Computed values

[PBEsol on r²SCAN geometries] vanadium aluminum carbide [P63/mmc, no. 194], gold diffusing by the vacancy mechanism, replacing aluminum, with an aluminum-site vacancy as its partner (remark: not checked against measurements; activation energies built on it missed their lab check): migration barrier within the (001) plane = 0.76 eV, highest transition-state energy among the impurity hops, referenced to the ground-state impurity–vacancy complex = 0.76 eV
[r²SCAN] Ni2Al3 [P-3m1], Zr migration by the vacancy mechanism, on Al's site, paired with a vacancy of Al (remark: not checked against measurements; an upper bound; activation energies built on it missed their lab check): migration barrier within the (001) plane = 1.57 eV, upper bound on the 3D migration barrier = 1.87 eV, highest transition-state energy among the impurity hops, referenced to the ground-state impurity–vacancy complex = 0.41 eV
[r²SCAN] dimolybdenum carbide [Pbcn, no. 60], lithium diffusing by the vacancy mechanism, Mo-site substitution plus Mo vacancy, a < c < b cell convention (remark: not checked against measurements; activation energies built on it missed their lab check): E_m along [100] = 2.96 eV, upper limit of the migration energy within the (010) plane = 3.02 eV, upper bound on the 3D migration barrier = 3.03 eV, highest transition-state energy among the impurity hops, referenced to the ground-state impurity–vacancy complex = 1.40 eV
[r²SCAN] diffusion of the O self-interstitial along the Σ5 (310)[001] symmetric tilt grain boundary in rock-salt MgO, defect charge -2 (remark: this method missed its lab check; no finite-size charge correction): E_m along [001] = 0.40 eV, E_m along [1-30] = 2.79 eV, migration barrier along the easiest direction, referenced to bulk = 0.06 eV
[r²SCAN] nickel disilicide [Fm-3m, no. 225], interstitial cadmium (Cd_{i}) diffusion (remark: not checked against measurements): E_m (3D) = 1.92 eV, transition-state solution energy of Cd, highest saddle, vs. elemental bulk Cd = 7.05 eV
[r²SCAN] WC [P-6m2], Pd migration by the vacancy mechanism, on W's site, paired with a vacancy of W (remark: not checked against measurements; activation energies built on it missed their lab check): migration barrier within the (001) plane = 3.89 eV, upper bound on the 3D migration barrier = 4.57 eV, highest transition-state energy among the impurity hops, referenced to the ground-state impurity–vacancy complex = 3.22 eV
[r²SCAN] molybdenum phosphide [P-6m2, no. 187], interstitial vanadium diffusion (remark: not checked against measurements): E_m along [001] = 0.85 eV, E_m (3D) = 1.52 eV, transition-state solution energy of V, highest saddle, vs. elemental bulk V = 5.88 eV
[PBEsol] diffusion of the pair of substitutional Mn and a vacancy on Ti sites in bulk C54 TiSi2 (remark: not checked against measurements): migration energy (E_m) = 4.12 eV
[r²SCAN] ditungsten carbide [P-31m, no. 162], interstitial gallium (Ga_{i}) diffusion (remark: not checked against measurements): migration barrier within the (001) plane = 1.27 eV, E_m (3D) = 2.36 eV, transition-state solution energy of Ga, highest saddle, vs. elemental bulk Ga = 5.99 eV
[PBEsol] diffusion of the pair of substitutional Cl and a vacancy on Si sites along the coincidence interface of C54 TiSi2(001) with Si-terminated 3C-SiC(111), 3:7 surface cell match, 10.7° rotation, SiC strained by 1.6% and 1%, a < b < c setting (remark: the same calculation in r2SCAN missed its lab check; an idealized interface): E_m along [110] = 2.94 eV, in-plane diffusion barrier ⊥ [110] = 2.94 eV, migration barrier along the easiest direction, referenced to bulk = 1.75 eV, migration barrier in the easiest direction minus the bulk's, plus the segregation energy = -1.08 eV
[RPBE on r²SCAN geometries] rhenium [P63/mmc, no. 194], calcium diffusing by the vacancy mechanism, replacing rhenium, with a rhenium-site vacancy as its partner (remark: not checked against measurements): E_m (3D) = 1.78 eV, highest transition-state energy among the impurity hops, referenced to the ground-state impurity–vacancy complex = 0.01 eV
[r²SCAN] diffusion of the pair of substitutional Si and a vacancy on Al sites along the Σ5 (310)[001] symmetric tilt grain boundary in L12 Al3Sc (remark: not checked against measurements): E_m along [001] = 1.62 eV, E_m along [1-30] = 2.27 eV, migration barrier along the easiest direction, referenced to bulk = 0.45 eV, migration barrier in the easiest direction minus the bulk's, plus the segregation energy = -1.17 eV